We ran B2GP-PLYP-D3(BJ)//ωB97X-D3(BJ) on electron-impact dissociative attachment of GeHF2Cl gas forming GeHFCl and F⁻ (remark: not checked against measurements) and found that its thermochemical threshold energy at 0 K is 2.03 eV.

We ran rev-vdW-DF2 on the reaction cod* → cyclo[CH2CH2CHCHCH2CHCHCH]* + H* on Rh(211) (cod: 1,5-cyclooctadiene) (remark: not checked against measurements) and found that its reaction energy (each species adsorbed separately) is -0.40 eV.